HSE06 with spin-orbit coupling predicts that LaSnBi [Cmcm] has a HSE06 band gap reduction due to spin-orbit coupling of 0.00 eV and a band gap calculated using HSE06 without spin–orbit coupling of 0.00 eV.
HSE06 with spin-orbit coupling gives Ag₂Tl₂GeTe₄ [P2/c, #13] a HSE06 band gap reduction due to spin-orbit coupling of 0.00 eV and a band gap calculated using HSE06 without spin–orbit coupling of 0.00 eV.
HSE06 with spin-orbit coupling gives BiMg₂N [Imma, #74] a HSE06 band gap reduction due to spin-orbit coupling of 0.00 eV.